DFT results

Cs2Te (dicesium telluride) (space group Fm-3m) by HSE06 hybrid DFT => calculated energy band gap 2.63 eV; vs observed: Cs2Te (Pnma): band gap = 3.3 eV
Sn4Ir4Sr3 (space group I-43m) by r2SCAN meta-GGA => enthalpy of formation -0.58 eV per atom
LuCl3 (lutetium trichloride) (space group R-3) by r2SCAN meta-GGA => high-frequency dielectric constant ε_∞ (r2SCAN) 2.84
OsCl5 (osmium(V) chloride) (space group C2/m) by r2SCAN+rVV10 => magnetic moment 0.00 μB/atom
Al4Au3 (space group I-43d) by DFT (PBE) => mass per unit volume 9.51 g/cc, cohesive energy E_c 3.58 eV per atom, DOS(E_F) 0.30 per eV per atom
Hf3Co8Ni12B6 (space group Fm-3m) by r2SCAN meta-GGA => mass per unit volume 10.00 g/cc, energy relative to competing phases 52 meV per atom, cohesive energy E_c 5.52 eV per atom, DOS(E_F) 0.58 per eV per atom
PNH2F2 (space group P2_1/c) by r2SCAN+D4 => magnetic moment 0.00 μB/atom
Ir7Sc4Si6 (space group Im-3m) by DFT (PBE) => mass per unit volume 10.74 g/cc, energy relative to competing phases -58 meV per atom, cohesive energy E_c 6.65 eV per atom, DOS(E_F) 0.42 per eV per atom
TlKCl2 (space group R-3m) by r2SCAN+rVV10 => mass per unit volume 4.17 g/cc, energy relative to competing phases 21 meV per atom, cohesive energy E_c 3.21 eV per atom
Y2Ca5Ge2Si8 (space group Amm2) by r2SCAN meta-GGA => enthalpy of formation -0.58 eV per atom
K2MnF5 (potassium pentafluoromanganate(III)) (space group P-1) by r2SCAN+U+rVV10 (remark: the magnetic order is undecided) => highest magnetic moment on any atom 3.26 μ_B, μ_0M 0.37 T, energy gain of the FM state over the most stable alternative spin configuration 0.0 meV per magnetic atom
Hg3Rb2Se4 (space group Ibam) by DFT (PBE) => magnetic moment 0.00 μB/atom